First-principles data

At the DD-r²SCANH level, a Te_S center (site 1 of 2) in S2SeZn3 (P6_3mc) (1-in-16 replacement) shows a calculated widest band gap in the vicinity of the Fermi level of 3.191 eV and a calculated HOMO-LUMO gap of 3.191 eV.

According to r2SCAN, a (1 0 0)-oriented surface of Ga2Ni5Si (I4/mmm) (9.1 Å thick film) has a calculated band gap of 0.00 eV.

At the r2SCAN level, Ru substituting for Pb in pyrite-type PbO2 (Pa-3) (1 in 8) shows a lattice parameter a of 5.325 Å, a mean distance between the dopant and its 6 nearest neighbours of 1.989 Å and an atomic volume change ΔΩ/Ω_0 of -2.323 %.

At the HSE06 level, a (11-20)-oriented surface of PdScSi (P-6m2) (8.4 Å thick film) shows a work function Φ of 4.02 eV.

At the PBEsol level, a W_Ge center in stannite-type Cu2GeS4Zn (1-in-4 replacement) (remark: doubtful: the moment doesn't fit the electron count, so bands are partly filled on this k-mesh) shows a total magnetic moment per cell of 0.797 Bohr magnetons and a largest local magnetic moment (spin contribution) of 0.413 Bohr magnetons.

At the PBEsol level, As2CdCoMgO8 (P1) shows a largest local magnetic moment (spin contribution) of 2.571 Bohr magnetons.

At the DD-r²SCANH level, a neutral Ca_Mn center in CaMnO4Sr (I4mm) (periodic cell with 28 atoms) shows a calculated widest band gap in the vicinity of the Fermi level of 1.316 eV, a calculated HOMO-LUMO gap of 0.443 eV, a total magnetic moment per cell of 1 Bohr magnetons and a largest local magnetic moment (spin contribution) of 2.629 Bohr magnetons.

At the HSE06 level, a neutral V_Sn center in HfSnZr (Pnma) (periodic cell with 24 atoms) shows an average DOS within approximately ±0.4 eV of the Fermi level of 0.703 states/eV per atom.

At the MACE-MPA-0 (machine-learned potential) level, a neutral Sc_Ni center in Cu2NiSc3 (Cmmm) (supercell size: 24 atoms, reference: pure elements) shows an E_f of 2.05 eV.

According to LDA, an Au_Cu center (site 2 of 2) in Cu2MgZn10 (P-1) (1-in-4 replacement) (remark: doubtful: it includes the strain energy of another functional's geometry) has a substitution energy of 0.05 eV.

According to HSEsol, a (1 0 0)-oriented surface of CaCl2I2Rb2 (I4/mmm) (8.0 Å thick film) has an EA of 1.56 eV.

According to PBEsol, a neutral Zr_i center in vacancy-ordered double perovskite Cl6Cs2Zr (periodic cell with 36 atoms) (remark: doubtful: the moment doesn't fit the electron count, so bands are partly filled on this k-mesh) has a total magnetic moment per cell of 2.234 Bohr magnetons and a largest local magnetic moment (spin contribution) of 0.875 Bohr magnetons.

At the PBEsol level, an Ag_Ti center in Co12NbTaTi2 (P4/mmm) (1-in-4 replacement) shows an average DOS within approximately ±0.4 eV of the Fermi level of 1.223 states/eV per atom, a spin polarization ratio near the Fermi energy of -45.78 %, a total magnetic moment per cell of 19.73 Bohr magnetons and a largest local magnetic moment (spin contribution) of 1.042 Bohr magnetons.

At the PBEsol level, a neutral V_Ge center (4-fold site) in Ge2Ir (C2/m) (Ge-rich environment, 36 atoms per supercell) (remark: doubtful) shows an E_f of 2.19 eV.

According to SevenNet-0 (machine-learned potential), the (001) surface of SrIn2I4 (C2/m) (16.4 Å film) has a specific surface energy of 0.03 J/m^2.

At the PBEsol level, the (100) surface of MgCu2GeSe4 (I-42m) (11.4 Å film) shows a specific surface energy of 0.74 J/m^2.

According to HSE06, As3BGa4Sb2 (R3m) has a calculated band gap of 0.42 eV.

At the r²SCAN+rVV10 level, In5O9Y (Cm) shows a calculated band gap of 1.77 eV.

At the PBEsol level, Au2PtSc4Zn (R-3m) (remark: without LO-TO splitting) shows a maximum zone-center phonon frequency (no LO-TO splitting) of 238 cm⁻¹.

According to LDA, a neutral Zr_Ti center in NTi3Zr (Pm-3m) (periodic cell with 40 atoms) has an average DOS within approximately ±0.4 eV of the Fermi level of 0.971 states/eV per atom.

According to r²SCAN+D3(BJ), IrO6PtSn (Cm) has a total magnetic moment per atom of 0.11 μB per atom.

At the MS-B86bl level, a neutral V_P center (site 5 of 6) in Al4B3GaP8 (Cm) (periodic cell with 32 atoms) (remark: doubtful) shows a total magnetic moment per cell of 0.129 Bohr magnetons and a largest local magnetic moment (spin contribution) of 0.036 Bohr magnetons.

At the MS0 level, a sheet of MnRhSe4 (P2/m) (1-layer) shows an average DOS within approximately ±0.2 eV of the Fermi level of 0.426 states/eV per atom, a spin polarization ratio near the Fermi energy of 6.64 % and a largest local magnetic moment (spin contribution) of 3.058 Bohr magnetons.

At the rVV10 level, K2BF6 (Cm) shows an average DOS within approximately ±0.4 eV of the Fermi level of 0.292 states/eV per atom.